Pt6NiPdSi8 (Cm) by GGA-PBEsol -> mass density 11.18 g/cc, mean nearest-neighbour distance 2.395 Å, length of lattice vector a 11.01 Å, b lattice parameter 7.122 Å, c-axis length 8.071 Å, β angle of the conventional unit cell 132.9 °
orthorhombic NiIr₂RuSi₈ (Cmmm, orthorhombic) by r²SCAN -> mass density 7.289 g/cc, mean nearest-neighbour distance 2.383 Å, length of lattice vector a 7.937 Å, b lattice parameter 11.22 Å, c-axis length 3.934 Å, mean nearest-neighbour (NN) distance of iridium for a coordination number of 8 2.455 Å
RuCoNi2PtAl5 (Amm2) by GGA-PBE -> mass density 7.841 g/cc, mean nearest-neighbour distance 2.519 Å, length of lattice vector a 3.045 Å, b lattice parameter 4.115 Å, c-axis length 20.53 Å, mean nearest-neighbour (NN) distance of nickel for a coordination number of 14 2.704 Å
NbTa3O8 (P2/m) by GGA-PBE -> mass density 8.792 g/cc, mean nearest-neighbour distance 2.019 Å, length of lattice vector a 4.980 Å, b lattice parameter 2.904 Å, c-axis length 9.976 Å, β angle of the conventional unit cell 90.13 °
hexagonal Ga₂TlLa₃Mg₃ (P6̄, hexagonal) by GGA-PBE -> mass density 5.719 g/cc, mean nearest-neighbour distance 3.065 Å, length of lattice vector a 7.713 Å, c-axis length 4.697 Å, mean nearest-neighbour (NN) distance of thallium for a coordination number of 9 3.240 Å, mean nearest-neighbour (NN) distance of gallium for a coordination number of 9 3.112 Å
TaNb5O15 (P1) by r²SCAN -> mass density 5.449 g/cc, mean nearest-neighbour distance 1.919 Å, length of lattice vector a 7.019 Å, b lattice parameter 7.158 Å, c-axis length 7.233 Å, mean nearest-neighbour (NN) distance of tantalum for a coordination number of 5 1.997 Å
triclinic RuOs₃GeSn₃ (P1, triclinic) by GGA-PBEsol -> mass density 13.87 g/cc, mean nearest-neighbour distance 2.559 Å, length of lattice vector a 5.082 Å, b lattice parameter 5.085 Å, c-axis length 5.104 Å, mean nearest-neighbour (NN) distance of ruthenium for a coordination number of 13 2.908 Å
orthorhombic VNbTa₂Ti₄Si₈ (Cmmm, orthorhombic) by GGA-PBE -> mass density 6.396 g/cc, mean nearest-neighbour distance 2.567 Å, length of lattice vector a 7.103 Å, b lattice parameter 8.986 Å, c-axis length 7.500 Å, mean nearest-neighbour (NN) distance of vanadium for a coordination number of 12 2.746 Å
monoclinic Pt₂Pd₂Si₃Ge (Pm, monoclinic) by GGA-PBEsol -> mass density 10.48 g/cc, mean nearest-neighbour distance 2.440 Å, length of lattice vector a 5.589 Å, b lattice parameter 3.570 Å, c-axis length 6.031 Å, β angle of the conventional unit cell 90.09 °
cubic Pt₃Ir (Pm3̄m, cubic) by GGA-PBE -> mass density 21.06 g/cc, mean nearest-neighbour distance 2.788 Å, length of lattice vector a 3.943 Å, mean nearest-neighbour (NN) distance of platinum for a coordination number of 12 2.788 Å, mean nearest-neighbour (NN) distance of iridium for a coordination number of 12 2.788 Å
trigonal Sn₃ZrS₈ (P3̄m1, trigonal) by r²SCAN+D3(BJ) -> mass density 4.233 g/cc, mean nearest-neighbour distance 2.570 Å, length of lattice vector a 7.334 Å, c-axis length 5.926 Å, mean nearest-neighbour (NN) distance of sulfur for a coordination number of 3 2.574 Å
cubic InCdNb₆ (Pm3̄, cubic) by GGA-PBEsol -> mass density 9.024 g/cc, mean nearest-neighbour distance 2.693 Å, length of lattice vector a 5.246 Å, mean nearest-neighbour (NN) distance of indium for a coordination number of 12 2.935 Å, mean nearest-neighbour (NN) distance of cadmium for a coordination number of 12 2.930 Å
cubic In₄PN₃ (P4̄3m, cubic) by GGA-PBE -> mass density 6.006 g/cc, mean nearest-neighbour distance 2.263 Å, length of lattice vector a 5.279 Å, mean nearest-neighbour (NN) distance of phosphorus for a coordination number of 4 2.458 Å, mean nearest-neighbour (NN) distance of nitrogen for a coordination number of 4 2.235 Å
YGa2AlN4 (P2/m) by GGA-PBE -> mass density 5.925 g/cc, mean nearest-neighbour distance 2.081 Å, length of lattice vector a 5.316 Å, b lattice parameter 3.184 Å, c-axis length 5.388 Å, β angle of the conventional unit cell 106.9 °
Cs2Pb2BrCl5 (I4/mmm) by GGA-PBEsol -> mass density 4.313 g/cc, mean nearest-neighbour distance 3.049 Å, length of lattice vector a 7.926 Å, c-axis length 11.49 Å, mean nearest-neighbour (NN) distance of bromine for a coordination number of 2 2.936 Å, mean nearest-neighbour (NN) distance of chlorine for a coordination number of 2 2.804 Å
monoclinic In₅Al₃N₄P₄ (Cm, monoclinic) by LDA -> mass density 4.925 g/cc, mean nearest-neighbour distance 2.093 Å, length of lattice vector a 12.69 Å, b lattice parameter 7.301 Å, c-axis length 7.410 Å, β angle of the conventional unit cell 124.9 °
cubic SnZrSr₂O₆ (Fm3̄m, cubic) by LDA -> mass density 5.955 g/cc, mean nearest-neighbour distance 2.194 Å, length of lattice vector a 8.126 Å, mean nearest-neighbour (NN) distance of strontium for a coordination number of 12 2.873 Å
Ge2HfSi3N8 (Pm) by GGA-PBEsol -> mass density 5.112 g/cc, mean nearest-neighbour distance 1.786 Å, length of lattice vector a 7.839 Å, b lattice parameter 3.056 Å, c-axis length 7.840 Å, β angle of the conventional unit cell 115.9 °
monoclinic Nb₄P₄Se₃S (C2, monoclinic) by GGA-PBEsol -> mass density 6.321 g/cc, mean nearest-neighbour distance 2.490 Å, length of lattice vector a 5.885 Å, b lattice parameter 12.25 Å, c-axis length 5.883 Å, β angle of the conventional unit cell 108.7 °
HfNbN2 (P4/mmm) by GGA-PBEsol -> mass density 11.37 g/cc, mean nearest-neighbour distance 2.218 Å, mean nearest-neighbour (NN) distance of hafnium for a coordination number of 6 2.220 Å, mean nearest-neighbour (NN) distance of niobium for a coordination number of 6 2.220 Å
orthorhombic Al₃In₂As₃P₂ (Imm2, orthorhombic) by GGA-PBEsol -> mass density 4.181 g/cc, mean nearest-neighbour distance 2.440 Å, length of lattice vector a 4.056 Å, b lattice parameter 20.39 Å, c-axis length 5.737 Å, mean nearest-neighbour (NN) distance of phosphorus for a coordination number of 4 2.435 Å
orthorhombic NbTaV₂O₈ (C222, orthorhombic) by r²SCAN -> mass density 5.724 g/cc, mean nearest-neighbour distance 1.980 Å, length of lattice vector a 5.499 Å, b lattice parameter 9.668 Å, c-axis length 5.497 Å, mean nearest-neighbour (NN) distance of niobium for a coordination number of 6 1.982 Å
trigonal Pt₄O₄SeS₃ (P3m1, trigonal) by rVV10 -> mass density 9.346 g/cc, mean nearest-neighbour distance 2.263 Å, length of lattice vector a 6.872 Å, c-axis length 4.430 Å, mean nearest-neighbour (NN) distance of selenium for a coordination number of 3 2.443 Å, mean nearest-neighbour (NN) distance of sulfur for a coordination number of 3 2.315 Å
monoclinic ordered SiSe₀.₅S₁.₅ (C2, monoclinic) by GGA-PBEsol -> mass density 2.829 g/cc, mean nearest-neighbour distance 2.170 Å, length of lattice vector a 10.27 Å, b lattice parameter 5.525 Å, c-axis length 5.629 Å, β angle of the conventional unit cell 121.8 °